formula & system & functional & remark & result \\
\hline
antiparallel BL CaI$_{2}$ in the AbC AcB → AbC BaC sliding transition & stacking listed bottom to top, anions in uppercase & LDA & not checked against measurements; the LDA lacks long-range dispersion & binding energy per area between adjacent layers 6.93 meV/Å² \\
a 5-layer stack of BN in Ab Bc Cb Ba Ac stacking & sites lettered from the bottom, anions in capitals & optB86b-vdW & not checked against measurements; this method probably binds layers somewhat too strongly & layer-layer binding energy per vdW interface 25.48 meV/Å² \\
5-layer WS$_{2}$ film in AbA BcB CbC BcB CbC stacking (anions uppercase, cations lowercase) & stacking listed bottom to top, anions in uppercase & optB86b-vdW & not checked against measurements; this method probably binds layers somewhat too strongly & layer-layer binding energy per vdW interface 25.33 meV/Å² \\
single-layer GaSe topped by a parallel MgBr$_{2}$ monolayer that slides to take the stacking sequence from AbbA BcA to AbbA CaB & sites labeled bottom to top, uppercase for anions and lowercase for cations, strained to the same lattice parameter & LDA & not checked against measurements; the LDA lacks long-range dispersion & interlayer binding energy (in AbbA BcA stacking) 7.63 meV/Å² \\
a stack of α-In2Se3-type In2S3 (fourfold side up), α-In2Se3-type In2S3 (fourfold side up) and α-In2Se3-type In2S3 (fourfold side down) (bottom to top) in AcBbA BaCcB CaAbC stacking & sites lettered from the bottom, anions in capitals & rev-vdW-DF2 & not checked against measurements; rough, as the gap is nearly or fully closed; this method probably binds layers somewhat too strongly & layer-layer binding energy per vdW interface 16.03 meV/Å² \\
single SnSe$_{2}$ sheet on a polar monolayer Al$_{2}$Se$_{3}$ substrate of the α-In$_{2}$Se$_{3}$ structure type & SnSe$_{2}$ (1×1) on the four-coordinate face of the polar monolayer (1×1), the latter strained to match and polarized toward the interface & optB86b-vdW & not checked against measurements; rough, as the gap is nearly or fully closed; sensitive to the choice of valence shells & binding energy per area between adjacent layers 19.94 meV/Å²; perpendicular distance between facing atomic planes of neighbouring layers 3.130 Å \\
8-layer 3R-WSe$_{2}$ (AbA BcB CaC AbA BcB CaC AbA BcB) & stacking listed bottom to top, anions in uppercase & optB86b-vdW & not checked against measurements; sensitive to the choice of valence shells & layer-layer binding energy per vdW interface 24.88 meV/Å² \\
bilayer of HfSSe (Se-Hf-S from the bottom) on GaSe sliding from AbbA BaC to AbbA CbA stacking & sites labeled bottom to top, uppercase for anions and lowercase for cations, strained to the same lattice parameter & LDA & not checked against measurements; the LDA lacks long-range dispersion & interlayer binding energy (in AbbA CbA stacking) 11.38 meV/Å² \\